Simulation summary

When C₂O₆Ti [C222, #21] is calculated with optB88-vdW, the energy of formation is -1.66 eV/atom.